DFT results

Crystal, Space group, Functional, Result
CaB2C2, P4/mbm, HSE, volume 10.7 Å³ per atom
ScAlZr2N2(10-12) slab, P63/mmc, r²SCAN, surface energy 1.79 J/m²
ScFeCo(013) slab, Imma, r²SCAN, work function 3.67 eV
Mo2Re2O13, Cmc21, r2SCAN+U+rVV10, energy of formation -1.75 eV per atom